First-principles data

compound, symmetry, method, result
orthorhombic Ta-Pd-Al compound TaPd8Al2, "Immm, #71", DFT-r2SCAN, EFG tensor eigenvalue Vzz for Ta -2.48 ×10²¹ V/m²; asymmetry parameter η of the Ta EFG tensor 0.63; unsigned quadrupole coupling constant (QCC) of Ta 190 MHz; position of the highest-frequency peak in the tantalum NQR spectrum 38.9 MHz; EFG tensor eigenvalue Vzz for Al 1.06 ×10²¹ V/m²; asymmetry parameter η of the Al EFG tensor 0.51
monoclinic Cu2UO2(PO4)2, "C2/m, #12", r2SCAN+U, EFG tensor eigenvalue Vzz for Cu -17.6 ×10²¹ V/m²; asymmetry parameter η of the Cu EFG tensor 0.12; unsigned quadrupole coupling constant (QCC) of Cu 93.7 MHz; position of the highest-frequency peak in the copper NQR spectrum 46.9 MHz; EFG tensor eigenvalue Vzz for P -1.85 ×10²¹ V/m²; asymmetry parameter η of the P EFG tensor 0.57
Ti2AlN, R-3m, DFT-r2SCAN, EFG tensor eigenvalue Vzz for Ti 0.92 ×10²¹ V/m²; asymmetry parameter η of the Ti EFG tensor 0.00; unsigned quadrupole coupling constant (QCC) of Ti 5.48 MHz; position of the highest-frequency peak in the titanium NQR spectrum 1.17 MHz; EFG tensor eigenvalue Vzz for Al -4.62 ×10²¹ V/m²; asymmetry parameter η of the Al EFG tensor 0.00
trigonal EuCrTeO6, "P-31c, #163", DFT-r2SCAN, EFG tensor eigenvalue Vzz for Cr 0.40 ×10²¹ V/m²; asymmetry parameter η of the Cr EFG tensor 0.04; unsigned quadrupole coupling constant (QCC) of Cr 1.43 MHz; position of the highest-frequency peak in the chromium NQR spectrum 0.717 MHz; EFG tensor eigenvalue Vzz for Te 3.02 ×10²¹ V/m²; asymmetry parameter η of the Te EFG tensor 0.04
hexagonal Tl2TiGe3O9, "P6_3/m, #176", DFT-r2SCAN, EFG tensor eigenvalue Vzz for Ge 8.20 ×10²¹ V/m²; asymmetry parameter η of the Ge EFG tensor 0.87; unsigned quadrupole coupling constant (QCC) of Ge 38.9 MHz; position of the highest-frequency peak in the germanium NQR spectrum 6.07 MHz
ThFe2SiC, Cmcm, DFT-r2SCAN, EFG tensor eigenvalue Vzz for Si -0.82 ×10²¹ V/m²; asymmetry parameter η of the Si EFG tensor 0.17; EFG tensor eigenvalue Vzz for C -1.39 ×10²¹ V/m²; asymmetry parameter η of the C EFG tensor 0.31
gypsum (CaSO4·2H2O), -, r2SCAN+rVV10, EFG tensor eigenvalue Vzz for Ca 1.45 ×10²¹ V/m²; asymmetry parameter η of the Ca EFG tensor 0.94; unsigned quadrupole coupling constant (QCC) of Ca 1.43 MHz; position of the highest-frequency peak in the calcium NQR spectrum 0.277 MHz; EFG tensor eigenvalue Vzz for S -0.19 ×10²¹ V/m²; asymmetry parameter η of the S EFG tensor 0.99
rhombohedral MgCrV3S8 (magnesium chromium vanadium sulfide), "R3m, #160", DFT-r2SCAN, EFG tensor eigenvalue Vzz for Mg -0.65 ×10²¹ V/m²; asymmetry parameter η of the Mg EFG tensor 0.00; unsigned quadrupole coupling constant (QCC) of Mg 3.15 MHz; position of the highest-frequency peak in the magnesium NQR spectrum 0.944 MHz; EFG tensor eigenvalue Vzz for Cr 0.11 ×10²¹ V/m²; asymmetry parameter η of the Cr EFG tensor 0.00
Pb2SbBr, R-3m, r2SCAN+rVV10, EFG tensor eigenvalue Vzz for Pb 8.22 ×10²¹ V/m²; asymmetry parameter η of the Pb EFG tensor 0.00; EFG tensor eigenvalue Vzz for Sb -4.58 ×10²¹ V/m²; asymmetry parameter η of the Sb EFG tensor 0.00; unsigned quadrupole coupling constant (QCC) of Sb 60.1 MHz; position of the highest-frequency peak in the antimony NQR spectrum 18.0 MHz
Zr2ZnN, R-3m, DFT-r2SCAN, EFG tensor eigenvalue Vzz for Zr 4.91 ×10²¹ V/m²; asymmetry parameter η of the Zr EFG tensor 0.00; unsigned quadrupole coupling constant (QCC) of Zr 20.9 MHz; position of the highest-frequency peak in the zirconium NQR spectrum 6.27 MHz; EFG tensor eigenvalue Vzz for Zn -10.5 ×10²¹ V/m²; asymmetry parameter η of the Zn EFG tensor 0.00
orthorhombic Ca4AlSi3 (calcium aluminum silicide), "Pmm2, #25", DFT-r2SCAN, EFG tensor eigenvalue Vzz for Al -0.93 ×10²¹ V/m²; asymmetry parameter η of the Al EFG tensor 0.52; unsigned quadrupole coupling constant (QCC) of Al 3.29 MHz; position of the highest-frequency peak in the aluminum NQR spectrum 0.942 MHz
Y2Pd5In, I4mm, DFT-r2SCAN, EFG tensor eigenvalue Vzz for Y -2.74 ×10²¹ V/m²; asymmetry parameter η of the Y EFG tensor 0.74; EFG tensor eigenvalue Vzz for In 6.11 ×10²¹ V/m²; asymmetry parameter η of the In EFG tensor 0.00; unsigned quadrupole coupling constant (QCC) of In 114 MHz; position of the highest-frequency peak in the indium NQR spectrum 19.0 MHz
Sc4C2BiP, P-6m2, DFT-r2SCAN, EFG tensor eigenvalue Vzz for P -3.73 ×10²¹ V/m²; asymmetry parameter η of the P EFG tensor 0.00
triclinic Tl2SiSeS2, "P-1, #2", r2SCAN+rVV10, EFG tensor eigenvalue Vzz for Si -2.52 ×10²¹ V/m²; asymmetry parameter η of the Si EFG tensor 0.83; EFG tensor eigenvalue Vzz for Se 22.7 ×10²¹ V/m²; asymmetry parameter η of the Se EFG tensor 0.13
alpha-Ag3VO4, -, DFT-r2SCAN, EFG tensor eigenvalue Vzz for V 1.86 ×10²¹ V/m²; asymmetry parameter η of the V EFG tensor 0.45; unsigned quadrupole coupling constant (QCC) of V 2.34 MHz; position of the highest-frequency peak in the vanadium NQR spectrum 0.490 MHz
tetragonal Zr-Rh-Pd-Ga compound ZrRhPdGa, "I-4m2, #119", DFT-r2SCAN, EFG tensor eigenvalue Vzz for Zr -0.80 ×10²¹ V/m²; asymmetry parameter η of the Zr EFG tensor 0.00; unsigned quadrupole coupling constant (QCC) of Zr 3.40 MHz; position of the highest-frequency peak in the zirconium NQR spectrum 1.02 MHz; EFG tensor eigenvalue Vzz for Rh -4.71 ×10²¹ V/m²; asymmetry parameter η of the Rh EFG tensor 0.00
RbNbWO6, Imma, DFT-r2SCAN, EFG tensor eigenvalue Vzz for Rb 0.135 ×10²¹ V/m²; asymmetry parameter η of the Rb EFG tensor 0.48; unsigned quadrupole coupling constant (QCC) of Rb 0.437 MHz; position of the highest-frequency peak in the rubidium NQR spectrum 0.227 MHz; EFG tensor eigenvalue Vzz for Nb -5.64 ×10²¹ V/m²; asymmetry parameter η of the Nb EFG tensor 0.45
orthorhombic Y-Ga-Al compound Y3Ga7Al2, "Cmmm, #65", DFT-r2SCAN, EFG tensor eigenvalue Vzz for Al -0.18 ×10²¹ V/m²; asymmetry parameter η of the Al EFG tensor 0.15; unsigned quadrupole coupling constant (QCC) of Al 0.629 MHz; position of the highest-frequency peak in the aluminum NQR spectrum 0.188 MHz
cubic Ru-Zn compound Ru2Zn3, "P4_132, #213", DFT-r2SCAN, EFG tensor eigenvalue Vzz for Ru -6.75 ×10²¹ V/m²; asymmetry parameter η of the Ru EFG tensor 0.00; unsigned quadrupole coupling constant (QCC) of Ru 75.1 MHz; position of the highest-frequency peak in the ruthenium NQR spectrum 22.5 MHz; EFG tensor eigenvalue Vzz for Zn 6.67 ×10²¹ V/m²; asymmetry parameter η of the Zn EFG tensor 0.29
CeNiAl, P-62m, DFT-r2SCAN, EFG tensor eigenvalue Vzz for Al -0.59 ×10²¹ V/m²; asymmetry parameter η of the Al EFG tensor 0.33; unsigned quadrupole coupling constant (QCC) of Al 2.09 MHz; position of the highest-frequency peak in the aluminum NQR spectrum 0.614 MHz
orthorhombic CeMg2TiN4 (cerium magnesium titanium nitride), "Pmn2_1, #31", DFT-r2SCAN, EFG tensor eigenvalue Vzz for Ce 13.9 ×10²¹ V/m²; asymmetry parameter η of the Ce EFG tensor 0.54; EFG tensor eigenvalue Vzz for Mg -1.45 ×10²¹ V/m²; asymmetry parameter η of the Mg EFG tensor 0.59; unsigned quadrupole coupling constant (QCC) of Mg 6.98 MHz; position of the highest-frequency peak in the magnesium NQR spectrum 1.98 MHz
Fr2KCrF6, Fm-3m, r2SCAN+U, EFG tensor eigenvalue Vzz for Fr 0.00 ×10²¹ V/m²; EFG tensor eigenvalue Vzz for K 0.00 ×10²¹ V/m²; EFG tensor eigenvalue Vzz for Cr 0.00 ×10²¹ V/m²; EFG tensor eigenvalue Vzz for F 7.71 ×10²¹ V/m²; asymmetry parameter η of the F EFG tensor 0.00
tetragonal K2UO4 (potassium uranium oxide), "I4/mmm, #139", DFT-r2SCAN, EFG tensor eigenvalue Vzz for K -1.44 ×10²¹ V/m²; asymmetry parameter η of the K EFG tensor 0.00; unsigned quadrupole coupling constant (QCC) of K 2.10 MHz; position of the highest-frequency peak in the potassium NQR spectrum 1.05 MHz; EFG tensor eigenvalue Vzz for U 39.7 ×10²¹ V/m²; asymmetry parameter η of the U EFG tensor 0.00
monoclinic Ba-Y-Mg-Bi compound Ba2YMg2Bi4, "C2/m, #12", r2SCAN+rVV10, EFG tensor eigenvalue Vzz for Ba 0.93 ×10²¹ V/m²; asymmetry parameter η of the Ba EFG tensor 0.74; unsigned quadrupole coupling constant (QCC) of Ba 5.29 MHz; position of the highest-frequency peak in the barium NQR spectrum 2.87 MHz; EFG tensor eigenvalue Vzz for Y -2.34 ×10²¹ V/m²; asymmetry parameter η of the Y EFG tensor 0.69
ScZrMnNi3, R3m, DFT-r2SCAN, EFG tensor eigenvalue Vzz for Ni -1.38 ×10²¹ V/m²; asymmetry parameter η of the Ni EFG tensor 0.76; unsigned quadrupole coupling constant (QCC) of Ni 5.40 MHz; position of the highest-frequency peak in the nickel NQR spectrum 2.95 MHz
orthorhombic ZnSiO3, "Ibam, #72", DFT-r2SCAN, EFG tensor eigenvalue Vzz for Zn 6.58 ×10²¹ V/m²; asymmetry parameter η of the Zn EFG tensor 0.35; unsigned quadrupole coupling constant (QCC) of Zn 19.4 MHz; position of the highest-frequency peak in the zinc NQR spectrum 5.69 MHz; EFG tensor eigenvalue Vzz for Si -1.74 ×10²¹ V/m²; asymmetry parameter η of the Si EFG tensor 0.53
monoclinic Cs2YGaBr6 (cesium yttrium gallium bromide), "P2_1/c, #14", r2SCAN+rVV10, EFG tensor eigenvalue Vzz for Ga 0.31 ×10²¹ V/m²; asymmetry parameter η of the Ga EFG tensor 0.79; unsigned quadrupole coupling constant (QCC) of Ga 1.28 MHz; position of the highest-frequency peak in the gallium NQR spectrum 0.701 MHz
CaFeB4, Cmmm, DFT-r2SCAN, EFG tensor eigenvalue Vzz for Ca 0.73 ×10²¹ V/m²; asymmetry parameter η of the Ca EFG tensor 0.33; unsigned quadrupole coupling constant (QCC) of Ca 0.722 MHz; position of the highest-frequency peak in the calcium NQR spectrum 0.153 MHz; EFG tensor eigenvalue Vzz for Fe 4.46 ×10²¹ V/m²; asymmetry parameter η of the Fe EFG tensor 0.95
cubic In7Sb (indium antimonide), "Fm-3m, #225", DFT-r2SCAN, EFG tensor eigenvalue Vzz for Sb 0.00 ×10²¹ V/m²
tetragonal CaSc2GaO (calcium scandium gallium oxide), "P4/mmm, #123", DFT-r2SCAN, EFG tensor eigenvalue Vzz for O -1.70 ×10²¹ V/m²; asymmetry parameter η of the O EFG tensor 0.00; unsigned quadrupole coupling constant (QCC) of O 1.05 MHz; position of the highest-frequency peak in the oxygen NQR spectrum 0.315 MHz
monoclinic AgGeO(AsO4), "C2/c, #15", DFT-r2SCAN, EFG tensor eigenvalue Vzz for Ag 8.36 ×10²¹ V/m²; asymmetry parameter η of the Ag EFG tensor 0.31; EFG tensor eigenvalue Vzz for Ge -14.7 ×10²¹ V/m²; asymmetry parameter η of the Ge EFG tensor 0.54; unsigned quadrupole coupling constant (QCC) of Ge 69.9 MHz; position of the highest-frequency peak in the germanium NQR spectrum 11.4 MHz
orthorhombic KMnHfS3 (potassium manganese hafnium sulfide), "Cmcm, #63", DFT-r2SCAN, EFG tensor eigenvalue Vzz for K 1.17 ×10²¹ V/m²; asymmetry parameter η of the K EFG tensor 0.38; unsigned quadrupole coupling constant (QCC) of K 1.71 MHz; position of the highest-frequency peak in the potassium NQR spectrum 0.877 MHz; EFG tensor eigenvalue Vzz for Mn -4.32 ×10²¹ V/m²; asymmetry parameter η of the Mn EFG tensor 0.05